Computed values

Calculations on the reaction Ti(CH3)Cl3* → TiCl3* + CH3* on Al-terminated Al3Ti(110) precovered with 7.1 CH3 per nm² (1.4 nm² cell) with harmonic transition-state theory on r2SCAN+rVV10//rev-vdW-DF2 (remark: the same calculation in rev-vdW-DF2 missed its lab check on clean surfaces' barriers; an adsorbed state may be short-lived; the layer has a lower arrangement that the search missed; the saddle has no imaginary mode on a rigid slab; the program warned about an electronic state; the search may have missed a lower arrangement of the layer; the layer is metastable; a lower path may have been missed; may be too fast, as any rise to the separated fragments isn't counted) yield a log10(k$_{f}$/s⁻¹) at 200 °C of -1.0, a log10(k$_{f}$/s⁻¹) at 300 °C of 1.3 and a log10(k$_{f}$/s⁻¹) at 400 °C of 2.9.
With harmonic transition-state theory on optB88-vdW//rev-vdW-DF2, we obtain for the elementary step *SiH$_{2}$CH$_{3}$ → *SiHCH$_{3}$ + *H on tetragonal-phase MoSi$_{2}$(110) with mixed Mo/Si termination (remark: the same calculation in rev-vdW-DF2 missed its lab check on barriers) a log10(k$_{f}$/s⁻¹) at 200 °C of 10.5, a log10(k$_{f}$/s⁻¹) at 300 °C of 11.0, a log10(k$_{f}$/s⁻¹) at 400 °C of 11.3 and a log10(k$_{rev}$/s⁻¹) at 300 °C, per site at unit coverages of 7.9.
With harmonic transition-state theory on r2SCAN+rVV10//rev-vdW-DF2, we obtain for the reaction H2O* → OH* + H* on Ir(211) precovered with 1.6 hfac per nm² (1.82 nm² cell, hfac: hexafluoroacetylacetonate) (remark: the same calculation in rev-vdW-DF2 missed its lab check on clean surfaces' barriers) a log10(k$_{f}$/s⁻¹) at 200 °C of 4.3, a log10(k$_{f}$/s⁻¹) at 300 °C of 5.9, a log10(k$_{f}$/s⁻¹) at 400 °C of 7.1 and a log10(k$_{rev}$/s⁻¹) at 300 °C, per site at unit coverages of 1.7.
With harmonic transition-state theory on r2SCAN+rVV10//rev-vdW-DF2, we obtain for the reaction Ti(N(CH3)2)2Cl2* + H* → Ti(N(CH3)2)2Cl* + HCl* on Si/Ti-terminated C54-TiSi2(131) (axes a < b < c) (remark: the same calculation in rev-vdW-DF2 missed its lab check on barriers; a reactant or product has no intact minimum) a log10 of the forward rate constant in s⁻¹ at 200 °C, per site at unit coverages of -2.6, a log10 of the forward rate constant in s⁻¹ at 300 °C, per site at unit coverages of 0.5 and a log10 of the forward rate constant in s⁻¹ at 400 °C, per site at unit coverages of 2.6.
With harmonic transition-state theory on r2SCAN+rVV10//rev-vdW-DF2, we obtain for CH$_{3}$C(CH)N* dissociating to CH$_{2}$C(CH)N* + H* on Al/Cu-terminated θ-CuAl$_{2}$(101) (remark: the same calculation in rev-vdW-DF2 missed its lab check on barriers; the surface itself rearranges) a log10(k$_{f}$/s⁻¹) at 200 °C of -0.1, a log10(k$_{f}$/s⁻¹) at 300 °C of 2.1, a log10(k$_{f}$/s⁻¹) at 400 °C of 3.6 and a log10(k$_{rev}$/s⁻¹) at 300 °C, per site at unit coverages of 3.3.
Calculations on RhCl(CO)(ad) → RhCl(ad) + CO(ad) on RhSi(011) (MnP prototype, axis lengths b < a < c, Si-terminated) with Si precoverage 15.2 nm⁻² (1.58 nm² of surface per periodic cell) with harmonic transition-state theory on r2SCAN+rVV10//rev-vdW-DF2 (remark: the same calculation in rev-vdW-DF2 missed its lab check on clean surfaces' barriers; an adsorbed state may be short-lived; the barrier may be too high, as the path starts above the reactants' lowest state) yield a log10(k$_{f}$/s⁻¹) at 200 °C of 0.5, a log10(k$_{f}$/s⁻¹) at 300 °C of 2.7 and a log10(k$_{f}$/s⁻¹) at 400 °C of 4.2.
Calculations on the reaction Rh(cod)(Cp)* + O* → Rh(cod)* + cyclo[CH(O)CHCHCHCH]* on Rh(111) precovered with 7.6 O per nm² (1.57 nm² cell, cod: 1,5-cyclooctadiene) with harmonic transition-state theory on optB88-vdW//rev-vdW-DF2 (remark: the same calculation in rev-vdW-DF2 missed its lab check on clean surfaces' barriers; the layer rearranges into a higher form than its reference, and a lower one may exist; the layer has a lower arrangement that the search missed; the barrier may be too high, as the path starts above the reactants' lowest state; the search may have missed a lower arrangement of the layer; the barrier may be too low, as DFT didn't follow the whole path; the path may rise further; only an estimate, as no saddle converged; may be too fast, as any rise to the separated fragments isn't counted) yield a log10 of the forward rate constant in s⁻¹ at 200 °C, per site at unit coverages of -8.7, a log10 of the forward rate constant in s⁻¹ at 300 °C, per site at unit coverages of -5.1 and a log10 of the forward rate constant in s⁻¹ at 400 °C, per site at unit coverages of -2.6.
Calculations on the reaction Pt(CH3)2(CO)2* → Pt(CH3)2(CO)* + CO* on Si-terminated PtSi(011) (axes b < a < c) precovered with 3.8 N(CH3)2 per nm² (1.58 nm² of surface per periodic cell) with harmonic transition-state theory on rev-vdW-DF2 (remark: this method missed its lab check on clean surfaces' barriers; may be too fast, as any rise to the separated fragments isn't counted) yield a log10(k$_{f}$/s⁻¹) at 200 °C of 8.7, a log10(k$_{f}$/s⁻¹) at 300 °C of 9.6, a log10(k$_{f}$/s⁻¹) at 400 °C of 10.2 and a log10 of the reactive sticking coefficient at 300 °C, neglecting site blocking by the layer of -3.9.
Calculations on the reaction TaI$_{5}$* → TaI$_{4}$* + I* on Al-terminated Al$_{3}$Ta(110) precovered with 7.2 CH$_{3}$ per nm² (1.4 nm² of surface per periodic cell) with harmonic transition-state theory on r2SCAN+rVV10//rev-vdW-DF2 (remark: the same calculation in rev-vdW-DF2 missed its lab check on clean surfaces' barriers; the layer has a lower arrangement that the search missed; the layer rearranges into a higher form than its reference, and a lower one may exist; only an estimate, as no saddle converged; may be too fast, as any rise to the separated fragments isn't counted) yield a log10(k$_{f}$/s⁻¹) at 200 °C of 11.5, a log10(k$_{f}$/s⁻¹) at 300 °C of 11.7 and a log10(k$_{f}$/s⁻¹) at 400 °C of 11.9.
With harmonic transition-state theory on r2SCAN+rVV10//rev-vdW-DF2, we obtain for the reaction MoO$_{2}$Br$_{2}$* → MoO$_{2}$Br* + Br* on Si-terminated Mo$_{3}$Si(110) precovered with 3.7 N(CH$_{3}$)$_{2}$ per nm² (1.35 nm² of surface per periodic cell) (remark: the same calculation in rev-vdW-DF2 missed its lab check on clean surfaces' barriers; the layer rearranges into a higher form than its reference, and a lower one may exist; the barrier may be too high, as the path starts above the reactants' lowest state; the search may have missed a lower arrangement of the layer; may be too fast, as any rise to the separated fragments isn't counted) a log10(k$_{f}$/s⁻¹) at 200 °C of 2.4, a log10(k$_{f}$/s⁻¹) at 300 °C of 4.2 and a log10(k$_{f}$/s⁻¹) at 400 °C of 5.4.
Calculations on the elementary step SiH$_{3}$CH$_{3}$* → CH$_{3}$* + SiH$_{3}$* on NiSi(111) (Ni/Si termination) precovered with 1.9 Cp per nm² (1.54 nm² of surface per periodic cell) with harmonic transition-state theory on RPBE//rev-vdW-DF2 (remark: an adsorbed state may be short-lived; only an estimate, as no saddle converged) yield a log10(k$_{f}$/s⁻¹) at 200 °C of -3.1, a log10(k$_{f}$/s⁻¹) at 300 °C of -0.7 and a log10(k$_{f}$/s⁻¹) at 400 °C of 0.9.
With harmonic transition-state theory on RPBE//rev-vdW-DF2, we obtain for the reaction Ru(tmm)(CO)3* → Ru(CH2C(CH)CH2)(CO)3* + H* on Al-terminated RuAl(100) precovered with 1.9 tmm per nm² (1.61 nm² cell, tmm: trimethylenemethane) (remark: may be too fast, as any rise to the separated fragments isn't counted; the reactant is unbound in this method, so this means little) a log10(k$_{f}$/s⁻¹) at 200 °C of 6.8, a log10(k$_{f}$/s⁻¹) at 300 °C of 8.1 and a log10(k$_{f}$/s⁻¹) at 400 °C of 9.0.
Calculations on the reaction Zr(C2H5)Cp2Cl* + H* → ZrCp2Cl* + C2H6* on Al-terminated D023-ZrAl3(110) with harmonic transition-state theory on optB88-vdW//rev-vdW-DF2 (remark: the same calculation in rev-vdW-DF2 missed its lab check on barriers; a lower minimum lies just before the saddle) yield a log10 of the forward rate constant in s⁻¹ at 200 °C, per site at unit coverages of 4.7, a log10 of the forward rate constant in s⁻¹ at 300 °C, per site at unit coverages of 6.0 and a log10 of the forward rate constant in s⁻¹ at 400 °C, per site at unit coverages of 6.9.
Calculations on the reaction Ti(CH3CH(CH3)O)3(CH3C(CH3)O)* → Ti(CH3CH(CH3)O)3* + CH3C(CH3)O* on Si/Ti-terminated Ti5Si3(0001) with harmonic transition-state theory on rev-vdW-DF2 (remark: this method missed its lab check on barriers; the program warned about an electronic state) yield a log10(k$_{f}$/s⁻¹) at 200 °C of 11.4, a log10(k$_{f}$/s⁻¹) at 300 °C of 11.8, a log10(k$_{f}$/s⁻¹) at 400 °C of 12.1 and a log10(k$_{rev}$/s⁻¹) at 300 °C, per site at unit coverages of -4.7.
Calculations on Al(CH$_{3}$)$_{2}$Cl(ad) → Al(CH$_{3}$)$_{2}$(ad) + Cl(ad) on Al/Sc-terminated Al$_{3}$Sc(111) precovered with 5.2 × 10¹⁴ I atoms/cm² (1.16 nm² of surface per periodic cell) with harmonic transition-state theory on rev-vdW-DF2 (remark: this method missed its lab check on clean surfaces' barriers; the layer rearranges into a higher form than its reference, and a lower one may exist; the saddle has no imaginary mode on a rigid slab; may be too fast, as any rise to the separated fragments isn't counted) yield a log10(k$_{f}$/s⁻¹) at 200 °C of 8.0, a log10(k$_{f}$/s⁻¹) at 300 °C of 8.7 and a log10(k$_{f}$/s⁻¹) at 400 °C of 9.3.
Calculations on the elementary step Si$_{3}$H$_{8}$* → SiH$_{3}$SiH$_{2}$SiH$_{2}$* + H* on the Si termination of NbSi$_{2}$(10-12) at 9.1 nm⁻² Cl precoverage (1.53 nm² of surface per periodic cell) with harmonic transition-state theory on rev-vdW-DF2 (remark: this method missed its lab check on clean surfaces' barriers; the surface itself rearranges; an adsorbed state may be short-lived; it may split as it lands; the layer has a lower arrangement that the search missed; the layer rearranges into a higher form than its reference, and a lower one may exist; the search may have missed a lower arrangement of the layer; may include a further rebuilding of the surface; the barrier may be far too high, as the top wasn't joined to the reactant; getting through the layer probably has a higher barrier; no saddle, as the path falls straight to the products; further bonds break past the saddle) yield a log10(k$_{f}$/s⁻¹) at 200 °C of 3.5, a log10(k$_{f}$/s⁻¹) at 300 °C of 4.6 and a log10(k$_{f}$/s⁻¹) at 400 °C of 5.3.
Calculations on splitting of HCOOH* into HCO* and OH* on the (0001) face of ruthenium with preadsorbed fluorine at 11.8 × 10¹⁴ cm⁻² (1.02 nm² of surface per periodic cell) with harmonic transition-state theory on RPBE//rev-vdW-DF2 (remark: the barrier may be too high, as the path starts above the reactants' lowest state) yield a log10(k$_{f}$/s⁻¹) at 200 °C of -15.6, a log10(k$_{f}$/s⁻¹) at 300 °C of -10.8, a log10(k$_{f}$/s⁻¹) at 400 °C of -7.4, a log10(k$_{rev}$/s⁻¹) at 300 °C, per site at unit coverages of 10.1 and a log10 of the reactive sticking coefficient at 300 °C, neglecting site blocking by the layer of -24.1.
With harmonic transition-state theory on rev-vdW-DF2, we obtain for the dissociation of adsorbed CH$_{3}$OH into adsorbed CH$_{3}$O and adsorbed H on the Si-terminated (021) surface of ZrSi$_{2}$ (c < a < b setting) (remark: this method missed its lab check on barriers) a log10(k$_{f}$/s⁻¹) at 200 °C of 10.9, a log10(k$_{f}$/s⁻¹) at 300 °C of 11.3, a log10(k$_{f}$/s⁻¹) at 400 °C of 11.6, a log10(k$_{rev}$/s⁻¹) at 300 °C, per site at unit coverages of -2.3 and a log10 of the reactive sticking probability at 300 °C of 0.0.
With harmonic transition-state theory on RPBE//rev-vdW-DF2, we obtain for the F-transfer step from adsorbed PtF$_{3}$ to the Pt(111) surface, PtF$_{3}$* → PtF$_{2}$* + F* a log10(k$_{f}$/s⁻¹) at 200 °C of 0.8, a log10(k$_{f}$/s⁻¹) at 300 °C of 2.9, a log10(k$_{f}$/s⁻¹) at 400 °C of 4.3 and a log10(k$_{rev}$/s⁻¹) at 300 °C, per site at unit coverages of 6.2.
Calculations on the elementary step SiH$_{3}$N(CH$_{3}$)$_{2}$* → SiH$_{2}$N(CH$_{3}$)$_{2}$* + H* on the Si termination of NiSi$_{2}$(111) at 15.6 nm⁻² Ni precoverage (1.15 nm² of surface per periodic cell) with harmonic transition-state theory on optB88-vdW//rev-vdW-DF2 (remark: the same calculation in rev-vdW-DF2 missed its lab check on clean surfaces' barriers; may be too fast, as any rise to the separated fragments isn't counted) yield a log10(k$_{f}$/s⁻¹) at 200 °C of 7.3, a log10(k$_{f}$/s⁻¹) at 300 °C of 8.3, a log10(k$_{f}$/s⁻¹) at 400 °C of 9.0 and a log10 of the reactive sticking probability at 300 °C of 0.0.
Calculations on Hf(HF)NF(ads) → HfNF(ads) + HF(ads) on mixed-terminated (Hf/N) HfN(100) with harmonic transition-state theory on RPBE//rev-vdW-DF2 (remark: freeing the products takes more than this barrier; a reactant or product has no intact minimum) yield a log10(k$_{f}$/s⁻¹) at 200 °C of 9.9, a log10(k$_{f}$/s⁻¹) at 300 °C of 10.5 and a log10(k$_{f}$/s⁻¹) at 400 °C of 10.9.
Calculations on the reaction of surface-bound Si$_{2}$H$_{6}$ with one fluorine adatom to yield SiH$_{3}$SiH$_{2}$ and HF, both adsorbed, on the Si-terminated (210) face of HfSi (b axis shortest, a axis longest) with harmonic transition-state theory on RPBE//rev-vdW-DF2 (remark: an adsorbate has partly split; only an estimate, as no saddle converged) yield a log10 of the forward rate constant in s⁻¹ at 200 °C, per site at unit coverages of -4.7, a log10 of the forward rate constant in s⁻¹ at 300 °C, per site at unit coverages of -1.6, a log10 of the forward rate constant in s⁻¹ at 400 °C, per site at unit coverages of 0.5 and a log10(k$_{rev}$/s⁻¹) at 300 °C, per site at unit coverages of 8.4.
Calculations on the SiH$_{2}$Cl–H bond-breaking step SiH$_{3}$Cl* → SiH$_{2}$Cl* + H* on Ni-terminated δ-Ni$_{2}$Si(100) (b < a < c) with 13.4 Si nm⁻² preadsorbed (1.05 nm² of surface per periodic cell) with harmonic transition-state theory on RPBE//rev-vdW-DF2 (remark: the surface itself rearranges; the reactant is unbound in this method, so this means little) yield a log10(k$_{f}$/s⁻¹) at 200 °C of 5.4, a log10(k$_{f}$/s⁻¹) at 300 °C of 6.5 and a log10(k$_{f}$/s⁻¹) at 400 °C of 7.2.
With harmonic transition-state theory on rev-vdW-DF2, we obtain for the reaction CuI* + H* → Cu* + HI* on Al/Cu-terminated η2-CuAl(001) (axes b < c < a) (remark: this method missed its lab check on barriers; no saddle, and the path may rise further) a log10 of the forward rate constant in s⁻¹ at 200 °C, per site at unit coverages of -8.7, a log10 of the forward rate constant in s⁻¹ at 300 °C, per site at unit coverages of -4.9, a log10 of the forward rate constant in s⁻¹ at 400 °C, per site at unit coverages of -2.3 and a log10(k$_{rev}$/s⁻¹) at 300 °C, per site at unit coverages of 12.1.
Calculations on the elementary step CoH(PF$_{3}$)$_{4}$* → Co(PF$_{3}$)$_{4}$* + H* on the Si termination of CoSi$_{2}$(111) at 4.7 nm⁻² I precoverage (1.49 nm² of surface per periodic cell) with harmonic transition-state theory on optB88-vdW//rev-vdW-DF2 (remark: the same calculation in rev-vdW-DF2 missed its lab check on clean surfaces' barriers; may be too fast, as any rise to the separated fragments isn't counted) yield a log10(k$_{f}$/s⁻¹) at 200 °C of 6.2, a log10(k$_{f}$/s⁻¹) at 300 °C of 7.3, a log10(k$_{f}$/s⁻¹) at 400 °C of 8.1 and a log10 of the reactive sticking coefficient at 300 °C, neglecting site blocking by the layer of -4.8.
With harmonic transition-state theory on rev-vdW-DF2, we obtain for the reaction Al(N(CH3)2)(Cp)* → Al(N(CH3)2)* + (Cp)* on Al-terminated NiAl(100) (remark: this method missed its lab check on barriers; an adsorbate's ring lies on the surface, and has nearly left its metal; the saddle is mainly another motion than the bond's breaking) a log10(k$_{f}$/s⁻¹) at 200 °C of 2.7, a log10(k$_{f}$/s⁻¹) at 300 °C of 4.7 and a log10(k$_{f}$/s⁻¹) at 400 °C of 6.1.
With harmonic transition-state theory on r2SCAN+rVV10//rev-vdW-DF2, we obtain for Mo((CH$_{3}$)$_{3}$CN)2Cl$_{2}$(ads) → Mo((CH$_{3}$)$_{3}$CN)2Cl(ads) + Cl(ads) on the Mo(110) surface precovered with 24.0 B atoms per nm² (1.75 nm² of surface per periodic cell) (remark: the same calculation in rev-vdW-DF2 missed its lab check on clean surfaces' barriers; an adsorbed state may be short-lived; the barrier may be far too high, as the path may not begin at the reactant's lowest pose; the search may have missed a lower arrangement of the layer; no saddle was found on the path; may be too fast, as any rise to the separated fragments isn't counted) a log10(k$_{f}$/s⁻¹) at 200 °C of 3.9, a log10(k$_{f}$/s⁻¹) at 300 °C of 5.9 and a log10(k$_{f}$/s⁻¹) at 400 °C of 7.4.
Calculations on the surface reaction Mo(NH3)(CO)5(ads) → Mo(CO)5(ads) + NH3(ads) on Mo/N-terminated β-Mo2N(001) with harmonic transition-state theory on r2SCAN+rVV10//rev-vdW-DF2 (remark: the same calculation in rev-vdW-DF2 missed its lab check on barriers; only an estimate, as no saddle converged; further bonds break past the saddle) yield a log10(k$_{f}$/s⁻¹) at 200 °C of 2.3, a log10(k$_{f}$/s⁻¹) at 300 °C of 4.3 and a log10(k$_{f}$/s⁻¹) at 400 °C of 5.7.
Calculations on the reaction TaI$_{5}$* → TaI$_{4}$* + I* on Si-terminated TaSi$_{2}$(10-12) precovered with 3.9 N(CH$_{3}$)$_{2}$ per nm² (1.53 nm² of surface per periodic cell) with harmonic transition-state theory on optB88-vdW//rev-vdW-DF2 (remark: the same calculation in rev-vdW-DF2 missed its lab check on clean surfaces' barriers; an adsorbed state may be short-lived; it may split as it lands; the surface itself rearranges; may be too fast, as any rise to the separated fragments isn't counted) yield a log10(k$_{f}$/s⁻¹) at 200 °C of 7.3, a log10(k$_{f}$/s⁻¹) at 300 °C of 8.3 and a log10(k$_{f}$/s⁻¹) at 400 °C of 8.9.
Calculations on the reaction MoBr2* → MoBr* + Br* on Si-terminated Mo5Si3(110) with harmonic transition-state theory on RPBE//rev-vdW-DF2 yield a log10(k$_{f}$/s⁻¹) at 200 °C of 0.9, a log10(k$_{f}$/s⁻¹) at 300 °C of 3.0, a log10(k$_{f}$/s⁻¹) at 400 °C of 4.4 and a log10(k$_{rev}$/s⁻¹) at 300 °C, per site at unit coverages of 6.2.
With harmonic transition-state theory on r2SCAN+rVV10//rev-vdW-DF2, we obtain for the reaction CO2* → CO* + O* on Ru/Si-terminated CsCl-type RuSi(110) precovered with 6.2 CO per nm² (0.97 nm² of surface per periodic cell) (remark: the same calculation in rev-vdW-DF2 missed its lab check on clean surfaces' barriers) a log10(k$_{f}$/s⁻¹) at 200 °C of 10.4, a log10(k$_{f}$/s⁻¹) at 300 °C of 10.5, a log10(k$_{f}$/s⁻¹) at 400 °C of 10.5 and a log10(k$_{rev}$/s⁻¹) at 300 °C, per site at unit coverages of 2.7.
Calculations on cyclo[CCCHCHCH]* → CHCHCHCC* on Al-terminated Ni$_{2}$Al$_{3}$(10-11) with harmonic transition-state theory on rev-vdW-DF2 (remark: this method missed its lab check on barriers) yield a log10(k$_{f}$/s⁻¹) at 200 °C of -7.7, a log10(k$_{f}$/s⁻¹) at 300 °C of -4.1, a log10(k$_{f}$/s⁻¹) at 400 °C of -1.5 and a lg(k$_{rev}$/s⁻¹) at 300 °C of 0.6.